When an isolated neutral Li–Li atom pair (energetically lowest electronic state obtained) is calculated with scalar-relativistic r2SCAN, the energy gap between the two lowest electronic configurations found at 1.5 Å is 0.21 eV, the energy gap between the two lowest electronic configurations found at 1.6 Å is 0.34 eV, the energy gap between the two lowest electronic configurations found at 1.8 Å is 0.59 eV, the energy gap between the two lowest electronic configurations found at 2 Å is 0.78 eV and the energy gap between the two lowest electronic configurations found at 2.2 Å is 0.91 eV.